DFT results

At the transition-state theory on rev-vdW-DF2//r²SCAN+rVV10 level, the reaction OctPO3H2 → C8H18O3P* + H* (by O-H scission, opening one of the surface's Si-O bonds; OctPO3H2 = octylphosphonic acid) on amorphous SiO2 with a methylated surface, used as a model of SiOCH, having 2.8 Si-CH3 and 1.4 OH per square nanometer (2.90 nm² supercell, gas pressure 10 Pa) (remark: this method missed its lab check on sticking probabilities; one patch of a glass that a learned potential made; the slab may have a lower form; with estimated vibrations) shows a common logarithm of the forward reaction rate coefficient (per second, from the adsorbed state) at 250 °C of -2.0.

According to transition-state theory on rev-vdW-DF2//r²SCAN+rVV10, the reaction RuCpEt(CO)2 → Ru(C5H5)Et(CO)* + CO* (RuCpEt(CO)2 = dicarbonyl(cyclopentadienyl)(ethyl)ruthenium) at a full inhibitor layer of bis(dimethylamino)dimethylsilane (bound by SiMe2(NMe2)2 → SiC6H17N2* + ½ H2; 1.9 per nm²) on Ru (0001), bare (1.57 nm² supercell, gas pressure 10 Pa) (remark: not checked against measurements; an unconfirmed saddle; the inhibitors move aside, over an unknown barrier; with estimated vibrations) has a common logarithm of the forward reaction rate coefficient (per second, from the adsorbed state) at 250 °C of -2.5.

At the transition-state theory on rev-vdW-DF2//r²SCAN+rVV10 level, the reaction MoCp2H2 → MoH(C5H5)2* + H* (opening one of the surface's Si-Si bonds; MoCp2H2 = bis(cyclopentadienyl)dihydridomolybdenum) on dimerized Si(100)-(2×1) surface saturated with one H atom per dimer atom (1.18 nm² supercell, gas pressure 10 Pa) (remark: this method missed its lab check on sticking probabilities) shows a common logarithm of the forward reaction rate coefficient (per second, from the adsorbed state) at 250 °C of -1.0.

At the transition-state theory on rev-vdW-DF2//r²SCAN+rVV10 level, the reaction FC6H4NH2 → C6H5FN* + H* (by C-H scission) on bare Mo(110) (1.12 nm² cell, gas at 10 Pa) (remark: this method missed its lab check on sticking probabilities; with estimated vibrations) shows a common logarithm of the forward reaction rate coefficient (per second, from the adsorbed state) at 250 °C of 6.4.

According to transition-state theory on optB88-vdW//r²SCAN+rVV10, the reaction Mo(PhEt)2 → Mo(PhEt)* + PhEt* (Mo(PhEt)2 = bis(ethylbenzene)molybdenum) at a full inhibitor layer of trimethoxy(propyl)silane (bound by Si(nPr)(OMe)3 → SiC5H13O2* + CH3O*; 1.7 per nm²) on clean (100)-oriented TiN surface (1.78 nm² supercell, gas pressure 10 Pa) (remark: not checked against measurements; from a constrained structure, not a true saddle; with estimated vibrations) has a common logarithm of the forward reaction rate coefficient (per second, from the adsorbed state) at 250 °C of -32.0.

According to transition-state theory on rev-vdW-DF2//r²SCAN+rVV10, the reaction Ru(CO)3(tmm·H)* + H2 → RuH(CO)3* + tmm·H2 on amorphous Al2O3 with 7.2 OH per nm², carrying the product of O-H* + Ru(tmm)(CO)3 → O-Ru(CO)3(tmm·H)* (1.11 nm² cell, gas at 10 Pa) (remark: not checked against measurements; one patch of a glass that a learned potential made; the precursor's own reaction is doubtful; the slab has a lower form) has a common logarithm of the forward reaction rate coefficient (per second, from the adsorbed state) at 250 °C of -1.7.

At the transition-state theory on optB88-vdW//r²SCAN+rVV10 level, the reaction GeH4 → GeH3* + H* (with the H going to the surface's O) on amorphous HfO2 surface bearing 6.7 OH groups per nm² (1.19 nm² supercell, gas pressure 10 Pa) (remark: r2SCAN+rVV10 missed its lab check on sticking probabilities; one patch of a glass that a learned potential made; other bonds change too; with estimated vibrations) shows a common logarithm of the forward reaction rate coefficient (per second, from the adsorbed state) at 250 °C of 1.7.

According to transition-state theory on rev-vdW-DF2//r²SCAN+rVV10, the reaction Si2H6 → SiH2(SiH3)* + H* (opening one of the surface's Si-Ge bonds) on Si0.5Ge0.5(100)-(2×1) slab with one Cl adsorbed on each atom of the surface dimers (1.22 nm² supercell, gas pressure 10 Pa) (remark: this method missed its lab check on sticking probabilities; a lower path may exist; a lower, reacted state exists; one random arrangement of the alloy; with estimated vibrations) has a common logarithm of the forward reaction rate coefficient (per second, from the adsorbed state) at 250 °C of -5.6.

According to transition-state theory on optB88-vdW//r²SCAN+rVV10, the reaction Ru(EtCp)* + H2 → RuH* + EtCpH on amorphous Si3N4 with 4.3 NH2 and 4.3 NH per nm², carrying the product of N-H* + Ru(EtCp)2 → N-Ru(EtCp)* + EtCpH (1.16 nm² cell, gas at 10 Pa) (remark: not checked against measurements; its edge-sharing tetrahedra may be unusually reactive; one patch of a glass that a learned potential made; the precursor's own reaction is doubtful; the slab has a lower form; with estimated vibrations) has a common logarithm of the forward reaction rate coefficient (per second, from the adsorbed state) at 250 °C of 1.9.

According to transition-state theory on HSE06-D3(BJ)//r²SCAN+rVV10, the reaction RuCpEt(CO)2 → Ru(C5H5)(CO)2* + Et* (RuCpEt(CO)2 = dicarbonyl(cyclopentadienyl)(ethyl)ruthenium) on hydroxylated monoclinic ZrO2(-111) with 4.5 bridging OH nm⁻² (1.33 nm² supercell, gas pressure 10 Pa) (remark: r2SCAN+rVV10 missed its lab check on sticking probabilities; a higher saddle may lie on the way; a lower path may exist; the saddle covers only part of the step; with estimated vibrations) has a common logarithm of the forward reaction rate coefficient (per second, from the adsorbed state) at 250 °C of -5.8.

According to transition-state theory on optB88-vdW//r²SCAN+rVV10, the reaction O-[C3H9Si]* + HfCl4 → O-HfCl3* + [C3H9Si]Cl at a full inhibitor layer of (dimethylamino)trimethylsilane (bound by SiMe3(NMe2) + H* → SiC3H9* + C2H7N; 2.8 per nm²) on OH-covered Cu2O(100) (5.6 bridging OH per nm²), a model for native Cu oxide (1.43 nm² supercell, gas pressure 10 Pa) (remark: not checked against measurements; with estimated vibrations) has a common logarithm of the forward reaction rate coefficient (per second, from the adsorbed state) at 250 °C of -10.9.

According to transition-state theory on rev-vdW-DF2//r²SCAN+rVV10, the reaction O-H* + HfCp2Cl2 → O-Hf(C5H5)Cl2* + CpH (HfCp2Cl2 = dichlorobis(cyclopentadienyl)hafnium) on amorphous Ta2O5 surface bearing 4.7 OH groups per nm² (1.27 nm² supercell, gas pressure 10 Pa) (remark: this method missed its lab check on sticking probabilities; one patch of a glass that a learned potential made; the slab has a lower form; with estimated vibrations) has a common logarithm of the forward reaction rate coefficient (per second, from the adsorbed state) at 250 °C of 2.3.